Simulation summary

According to DFT-PBEsol, randomly placed interstitial O atoms in TiSi2 (Cmcm) (6.1 per 100 lattice sites) has a smallest nearest-neighbour separation between oxygen atoms of 2.39 Å, a closest O···Ti contact of 2.00 Å, a closest O···Si contact of 1.66 Å, a smallest nearest-neighbour separation between titanium atoms of 3.23 Å, a closest Ti···Si contact of 2.36 Å and a smallest nearest-neighbour separation between silicon atoms of 2.37 Å.
At the DFT-PBEsol level, randomly distributed O_N substitutional defects in TaN (Fm-3m) (2.9 per 100 lattice sites, or 6% of the N sites) (remark: the perfect host distorts too) shows a smallest nearest-neighbour separation between oxygen atoms of 2.62 Å, a closest O···N contact of 2.60 Å, a closest O···Ta contact of 2.04 Å, a smallest nearest-neighbour separation between nitrogen atoms of 2.77 Å, a closest N···Ta contact of 2.06 Å and a smallest nearest-neighbour separation between tantalum atoms of 2.68 Å.